| Compound | Symmetry | System | Method | Result |
|---|---|---|---|---|
| Hf2ZrS2Se4 | - | sheet | r²SCAN | electron affinity 5.06 eV |
| As2GaIn(100) surface | P-4m2 | d_slab = 10.4 Å | r2SCAN+D3(BJ)-ATM | ionization potential 5.01 eV |
| Pd3RuSi4 | Pm | - | vdW-DF-cx | energy of formation -0.57 eV per atom |
| HfN8Sc3Ti4 | C2/m | - | r²SCAN | density 6.122 g/cm³; mean distance to the nearest neighbour 2.167 Å; lattice constant a 10.70 Å; lattice constant b 6.178 Å; lattice constant c 6.192 Å; β of the conventional cell 125.2 ° |